At the r2SCAN meta-GGA level, Sc2MgRh intermetallic (Fm-3m, #225) shows a Sc 3d PDOS per atom integrated over occupied states of 1.9, a DOS-weighted average of E − E_F over occupied Sc 3d states of -1.69 eV, a Rh 4d PDOS per atom integrated over occupied states of 8.4 and a DOS-weighted average of E − E_F over occupied Rh 4d states of -2.56 eV.
At the r2SCAN meta-GGA level, K3NdV2O8 (P21/m) shows an O 2p PDOS per atom integrated over occupied states of 4.9 and a centre of gravity of the occupied O 2p states with respect to the top of the valence band of -1.72 eV.
At the r2SCAN+U level, cesium potassium molybdenum fluoride (CsKMoF6) (P-31c, #163) shows a Cs 5p PDOS per atom integrated over occupied states of 6.0, a centre of gravity of the occupied Cs 5p states with respect to the top of the valence band of -6.85 eV, a K 3p PDOS per atom integrated over occupied states of 6.0, a centre of gravity of the occupied K 3p states with respect to the top of the valence band of -12.09 eV, a Mo 4d PDOS per atom integrated over occupied states of 3.4 and a centre of gravity of the occupied Mo 4d states with respect to the top of the valence band of -3.79 eV.
According to r2SCAN meta-GGA, Ta3V3Pt2 intermetallic (Pmm2, #25) has a Ta 5d PDOS per atom integrated over occupied states of 4.1, a DOS-weighted average of E − E_F over occupied Ta 5d states of -2.65 eV, a V 3d PDOS per atom integrated over occupied states of 3.9, a DOS-weighted average of E − E_F over occupied V 3d states of -1.62 eV, a Pt 5d PDOS per atom integrated over occupied states of 8.7 and a DOS-weighted average of E − E_F over occupied Pt 5d states of -4.62 eV.
According to r2SCAN+U, potassium calcium neptunium oxide (K4CaNp3O12) (Im-3m, #229) has an O 2p PDOS per atom integrated over occupied states of 4.7 and a centre of gravity of the occupied O 2p states with respect to the top of the valence band of -1.91 eV.
According to r2SCAN meta-GGA, MgCdS2 (C2/m) has a Cd 4d PDOS per atom integrated over occupied states of 10, a centre of gravity of the occupied Cd 4d states with respect to the top of the valence band of -7.92 eV, a S 3p PDOS per atom integrated over occupied states of 5.4 and a centre of gravity of the occupied S 3p states with respect to the top of the valence band of -2.32 eV.
According to r2SCAN+rVV10, Rb2Ca2BiP (P4mm) has a P 3p PDOS per atom integrated over occupied states of 4.9 and a centre of gravity of the occupied P 3p states with respect to the top of the valence band of -0.81 eV.
At the r2SCAN meta-GGA level, AuGaSn intermetallic (F-43m, #216) shows an Au 5d PDOS per atom integrated over occupied states of 9.5, a DOS-weighted average of E − E_F over occupied Au 5d states of -5.66 eV, a Ga 4s PDOS per atom integrated over occupied states of 1.4, a DOS-weighted average of E − E_F over occupied Ga 4s states of -5.95 eV, a Ga 4p PDOS per atom integrated over occupied states of 2.0 and a DOS-weighted average of E − E_F over occupied Ga 4p states of -4.05 eV.
According to r2SCAN meta-GGA, Ti5NbIr6 (Immm) has a Ti 3d PDOS per atom integrated over occupied states of 2.8, a DOS-weighted average of E − E_F over occupied Ti 3d states of -2.65 eV, a Nb 4d PDOS per atom integrated over occupied states of 4.3, a DOS-weighted average of E − E_F over occupied Nb 4d states of -2.41 eV, an Ir 5d PDOS per atom integrated over occupied states of 7.9 and a DOS-weighted average of E − E_F over occupied Ir 5d states of -3.42 eV.
At the r2SCAN meta-GGA level, WNi2Pt intermetallic (Pnma, #62) shows a W 5d PDOS per atom integrated over occupied states of 5.0, a DOS-weighted average of E − E_F over occupied W 5d states of -3.72 eV, a Ni 3d PDOS per atom integrated over occupied states of 8.8, a DOS-weighted average of E − E_F over occupied Ni 3d states of -2.32 eV, a Pt 5d PDOS per atom integrated over occupied states of 8.9 and a DOS-weighted average of E − E_F over occupied Pt 5d states of -4.62 eV.
According to r2SCAN meta-GGA, La2NpS5 (Pnma) has a La 5d PDOS per atom integrated over occupied states of 1.7, a La 4f PDOS per atom integrated over occupied states of 0.2, a centre of gravity of the occupied La 4f states with respect to the top of the valence band of -1.68 eV, a Np 6d PDOS per atom integrated over occupied states of 2.3, a Np 5f PDOS per atom integrated over occupied states of 3.9 and a centre of gravity of the occupied Np 5f states with respect to the top of the valence band of -0.70 eV.
According to r2SCAN+rVV10, C13H13NO2S (P-1, #2) has a C 2p PDOS per atom integrated over occupied states of 2.7, a centre of gravity of the occupied C 2p states with respect to the top of the valence band of -5.60 eV, a H 1s PDOS per atom integrated over occupied states of 0.7, a centre of gravity of the occupied H 1s states with respect to the top of the valence band of -5.82 eV, an O 2p PDOS per atom integrated over occupied states of 4.5 and a centre of gravity of the occupied O 2p states with respect to the top of the valence band of -4.54 eV.
At the r2SCAN+rVV10 level, C12H10Br2HgN2 (P-1) shows a C 2p PDOS per atom integrated over occupied states of 2.8, a centre of gravity of the occupied C 2p states with respect to the top of the valence band of -4.80 eV, a Br 4p PDOS per atom integrated over occupied states of 5.6 and a centre of gravity of the occupied Br 4p states with respect to the top of the valence band of -0.97 eV.
According to r2SCAN meta-GGA, Sr2NiPd4Ga3 intermetallic (P-4m2, #115) has a Ga 4p PDOS per atom integrated over occupied states of 2.3 and a DOS-weighted average of E − E_F over occupied Ga 4p states of -2.80 eV.
At the r2SCAN+U level, scandium tantalum vanadium oxide (ScTaV2O6) (R3, #146) shows an O 2p PDOS per atom integrated over occupied states of 5.0 and a centre of gravity of the occupied O 2p states with respect to the top of the valence band of -5.22 eV.
According to r2SCAN meta-GGA, Yb2O2(CN2) (P-3m1) has an O 2p PDOS per atom integrated over occupied states of 4.9, a centre of gravity of the occupied O 2p states with respect to the top of the valence band of -2.64 eV, a N 2p PDOS per atom integrated over occupied states of 3.9 and a centre of gravity of the occupied N 2p states with respect to the top of the valence band of -3.46 eV.
According to r2SCAN+rVV10, sodium calcium cerium telluride (Na2CaCeTe4) (P2/m, #10) has a Ce 5d PDOS per atom integrated over occupied states of 2.2, a Ce 4f PDOS per atom integrated over occupied states of 1.1, a centre of gravity of the occupied Ce 4f states with respect to the top of the valence band of -0.59 eV, a Te 5s PDOS per atom integrated over occupied states of 1.8, a centre of gravity of the occupied Te 5s states with respect to the top of the valence band of -9.78 eV and a Te 5p PDOS per atom integrated over occupied states of 4.9.
At the r2SCAN+U level, Cl2 F5 K3 Mn2 (I4/mmm, #139) shows a K 3p PDOS per atom integrated over occupied states of 6.0, a centre of gravity of the occupied K 3p states with respect to the top of the valence band of -12.14 eV, a Mn 3d PDOS per atom integrated over occupied states of 5.2, a centre of gravity of the occupied Mn 3d states with respect to the top of the valence band of -1.77 eV, a Cl 3p PDOS per atom integrated over occupied states of 5.7 and a centre of gravity of the occupied Cl 3p states with respect to the top of the valence band of -2.08 eV.
According to r2SCAN meta-GGA, Al1 C2 S1 V4 (P-6m2, #187) has a S 3p PDOS per atom integrated over occupied states of 4.5 and a DOS-weighted average of E − E_F over occupied S 3p states of -6.04 eV.
According to r2SCAN+rVV10, C18H14F4I2N4 (C2/m, #12) has a C 2p PDOS per atom integrated over occupied states of 2.6, a centre of gravity of the occupied C 2p states with respect to the top of the valence band of -5.28 eV, a H 1s PDOS per atom integrated over occupied states of 0.6, a centre of gravity of the occupied H 1s states with respect to the top of the valence band of -5.09 eV, a N 2p PDOS per atom integrated over occupied states of 3.6 and a centre of gravity of the occupied N 2p states with respect to the top of the valence band of -3.59 eV.
According to r2SCAN meta-GGA, La3AuAl3Sn2 intermetallic (P-62m, #189) has a La 5d PDOS per atom integrated over occupied states of 2.3, a DOS-weighted average of E − E_F over occupied La 5d states of -2.27 eV, a La 4f PDOS per atom integrated over occupied states of 0.2, a DOS-weighted average of E − E_F over occupied La 4f states of -1.71 eV, an Au 5d PDOS per atom integrated over occupied states of 9.5 and a DOS-weighted average of E − E_F over occupied Au 5d states of -5.55 eV.
At the r2SCAN meta-GGA level, Sr3Ag4In4 (Immm) shows an Ag 4d PDOS per atom integrated over occupied states of 9.8, a DOS-weighted average of E − E_F over occupied Ag 4d states of -5.02 eV, an In 5s PDOS per atom integrated over occupied states of 1.5, a DOS-weighted average of E − E_F over occupied In 5s states of -5.38 eV, an In 5p PDOS per atom integrated over occupied states of 2.6 and a DOS-weighted average of E − E_F over occupied In 5p states of -2.02 eV.
According to r2SCAN+U, Sr2Cr(CO3)F5 (P21/c) has a Cr 3d PDOS per atom integrated over occupied states of 3.9, a centre of gravity of the occupied Cr 3d states with respect to the top of the valence band of -1.99 eV, a C 2p PDOS per atom integrated over occupied states of 1.4, a centre of gravity of the occupied C 2p states with respect to the top of the valence band of -5.92 eV, an O 2p PDOS per atom integrated over occupied states of 4.8 and a centre of gravity of the occupied O 2p states with respect to the top of the valence band of -3.07 eV.
According to r2SCAN meta-GGA, N1 Sc2 Se1 (R-3m, #166) has a Sc 3d PDOS per atom integrated over occupied states of 1.6, a DOS-weighted average of E − E_F over occupied Sc 3d states of -3.31 eV, a N 2p PDOS per atom integrated over occupied states of 4.3, a DOS-weighted average of E − E_F over occupied N 2p states of -4.24 eV, a Se 4p PDOS per atom integrated over occupied states of 4.7 and a DOS-weighted average of E − E_F over occupied Se 4p states of -4.49 eV.